compound; space group; system; method; remark; calculated Eg^dir [eV]
monoclinic indium bismuth oxide In₂BiO₅; C2/c; (110) surface plane, thickness t = 10.0 Å; BEEF-vdW; doubtful: the cells may differ in a second way, such as a distortion that only some of them made, so their differences needn't come from the stated change; 1.357
orthorhombic calcium magnesium antimonide CaMgSb₂; Pmmn; (100) surface plane, thickness t = 4.4 Å; HSE; -; 0.951
monoclinic LiMgCl₂Br; P2₁/m; (001) surface plane, thickness t = 9.0 Å; HISS+SOC; -; 6.352
rhombohedral yttrium iodide YI₃; R3̄; -; SCAN+rVV10; -; 3.356